First-principles data

## β-Ga2O3 in C2/m, Sn on Ga's site next to interstitial O
HSE06 hybrid DFT results
remark: Sn_Ga–O_i(+1) is lower with its parts further apart
magnetic moment (q = +1): 0 μ_B

## low quartz (silica), oxygen divacancy
HSE06 hybrid DFT results
remark: v_O–v_O(+4) may not be converged
magnetic moment (q = +4): 0 μ_B

## baddeleyite (zirconia), complex formed by a silicon dopant on a zirconium site and a hafnium dopant on a zirconium site
HSE06 hybrid DFT results
magnetic moment (q = +1): 1 μ_B
magnetic moment (q = 0): 0 μ_B
magnetic moment (q = -1): 1 μ_B

## 3C-SiC in F-43m, S on C's site
HSE06 hybrid DFT results
magnetic moment (q = +2): 0 μ_B

## zinc-blende gallium phosphide, complex formed by a tellurium dopant on a phosphorus site and a nitrogen dopant on a phosphorus site
HSE06 hybrid DFT results
magnetic moment (q = +1): 0 μ_B

## 2H-molybdenum disulfide in P6_3/mmc, complex formed by a titanium dopant on a molybdenum site and a chlorine dopant on a sulfur site
HSE06 hybrid DFT results
magnetic moment (q = 0): 1 μ_B
magnetic moment (q = -1): 0 μ_B

## InGaZnO4 in P2/m, Al on Zn's site next to Li on Zn's site, an ordered alloy
HSE06 hybrid DFT results
magnetic moment (q = +1): 1 μ_B
magnetic moment (q = 0): 0 μ_B

## bixbyite yttrium oxide, complex formed by the hydrogen interstitial and a silicon dopant on an yttrium site
HSE06 hybrid DFT results
magnetic moment (q = +2): 0 μ_B
magnetic moment (q = 0): 0 μ_B

## wurtzite GaN in P63mc, O on N's site next to O on N's site
HSE06 hybrid DFT results
magnetic moment (q = +2): 0 μ_B
magnetic moment (q = 0): 0 μ_B

## CuAu-I ordered InGaAs2 in P-4m2, Be on Ga's site next to interstitial H, an ordered alloy
HSE06 hybrid DFT results
magnetic moment (q = 0): 0 μ_B

## monoclinic hafnium oxide in P2_1/c, complex formed by a tungsten dopant on a hafnium site and a barium dopant on a hafnium site
HSE06 hybrid DFT results
magnetic moment (q = +1): 1 μ_B
magnetic moment (q = 0): 0 μ_B
magnetic moment (q = -1): 1 μ_B
magnetic moment (q = -2): 2 μ_B

## diamond cubic silicon, platinum-vacancy complex
HSE06 hybrid DFT results
magnetic moment (q = -2): 0 μ_B

## alpha-Al2O3 in R-3c, C on O's site next to Zr on Al's site
HSE06 hybrid DFT results
remark: C_O–Zr_Al(+5) may not be converged; the host may rearrange around C_O–Zr_Al(+5)
magnetic moment (q = +5): 0 μ_B

## zinc-blende ZnS in F-43m, aluminum dopant on a zinc site
HSE06 hybrid DFT results
magnetic moment (q = +1): 0 μ_B

## hexagonal La2O3 in P-3m1, Zr on La's site
HSE06 hybrid DFT results
magnetic moment (q = +1): 0 μ_B
magnetic moment (q = -1): 0 μ_B

## wurtzite aluminum nitride, complex formed by a nitrogen interstitial and a sulfur dopant on a nitrogen site
HSE06 hybrid DFT results
remark: the host may rearrange around S_N–N_i(-2)
magnetic moment (q = -2): 0 μ_B

## rutile germanium dioxide in P4_2/mnm, nitrogen dopant on an oxygen site
HSE06 hybrid DFT results
remark: N_O(+5) can rearrange into a lower defect; N_O(+5) may not be converged; the host may rearrange around N_O(+5)
magnetic moment (q = +5): 0 μ_B

## anatase titanium dioxide, complex formed by the hydrogen interstitial and a magnesium dopant on a titanium site
HSE06 hybrid DFT results
magnetic moment (q = -1): 0 μ_B

## MgO in Fm-3m, interstitial H
HSE06 hybrid DFT results
magnetic moment (q = +1): 0 μ_B
magnetic moment (q = -1): 0 μ_B

## monoclinic ordered Hf0.5Zr0.5O2 in Pc, tungsten dopant on a hafnium site, alloy in an ordered configuration
HSE06 hybrid DFT results
remark: some electrons of W_Hf(-6) may be the host's own; W_Hf(-6) may not be converged; the host may rearrange around W_Hf(-6)
magnetic moment (q = -6): 0 μ_B

## zinc-blende GaSb in F-43m, Ga vacancy
HSE06 hybrid DFT results
magnetic moment (q = -2): 1 μ_B
magnetic moment (q = -3): 0 μ_B

## hexagonal boron nitride, complex formed by the hydrogen interstitial and a beryllium dopant on a boron site
HSE06 hybrid DFT results
magnetic moment (q = 0): 0 μ_B
magnetic moment (q = -2): 0 μ_B

## cubic cadmium telluride, complex formed by a tellurium vacancy and a chlorine dopant on a tellurium site
HSE06 hybrid DFT results
remark: the host may rearrange around Cl_Te–v_Te(+1)
magnetic moment (q = +1): 0 μ_B

## C in Fd-3m, Sn on C's site next to interstitial C
HSE06 hybrid DFT results
remark: Sn_C–C_i(+1) may not be converged
magnetic moment (q = +1): 1 μ_B

## bixbyite indium oxide, complex formed by a zirconium dopant on an indium site and a carbon dopant on an oxygen site
HSE06 hybrid DFT results
remark: the host may rearrange around C_O–Zr_In(+5); C_O–Zr_In(+5) may not be converged
magnetic moment (q = +5): 0 μ_B

## beta-silicon nitride, complex formed by a titanium dopant on a silicon site and a phosphorus dopant on a silicon site
HSE06 hybrid DFT results
remark: some electrons of P_Si–Ti_Si(-4) may be the host's own; P_Si–Ti_Si(-4) may not be converged
magnetic moment (q = -4): 1 μ_B

## wurtzite beryllium oxide, complex formed by a beryllium vacancy and a lithium dopant on a beryllium site
HSE06 hybrid DFT results
remark: Li_Be–v_Be(+1) can rearrange into a lower defect; Li_Be–v_Be can rearrange into a lower defect; another spin is within 0.1 eV
magnetic moment (q = +1): 4 μ_B

## tetragonal zirconium silicate in I4_1/amd, fluorine dopant on an oxygen site
HSE06 hybrid DFT results
magnetic moment (q = +1): 0 μ_B

## zinc-blende gallium arsenide in F-43m, complex formed by a selenium dopant on an arsenic site and a sulfur dopant on an arsenic site
HSE06 hybrid DFT results
remark: the host may rearrange around S_As–Se_As(0)
magnetic moment (q = 0): 0 μ_B

## HfSiO4 in I41/amd, N on O's site
HSE06 hybrid DFT results
magnetic moment (q = +2): 1 μ_B
magnetic moment (q = 0): 1 μ_B
magnetic moment (q = -1): 0 μ_B

## rhombohedral lanthanum aluminate in R-3c, complex formed by a lanthanum vacancy and a strontium dopant on a lanthanum site
HSE06 hybrid DFT results
remark: Sr_La–v_La(0) has rearranged away from the named sites; the host may rearrange around Sr_La–v_La(0)
magnetic moment (q = 0): 0 μ_B

## cubic scandium oxide in Ia-3, complex formed by a nitrogen dopant on an oxygen site and a magnesium dopant on a scandium site
HSE06 hybrid DFT results
magnetic moment (q = +3): 1 μ_B
magnetic moment (q = +2): 2 μ_B
magnetic moment (q = +1): 1 μ_B
magnetic moment (q = 0): 0 μ_B
magnetic moment (q = -1): 1 μ_B
magnetic moment (q = -2): 0 μ_B